First-principles data

formula	method	remark	energy of formation from Mo(s), CH4(g), H2O(g) and H2(g) [eV]
Mo(CO)4* on Si-terminated Mo3Si(110)	RPBE//rev-vdW-DF2	the same calculation in rev-vdW-DF2 missed its lab check; some starts fell apart, so it may be short-lived	6.94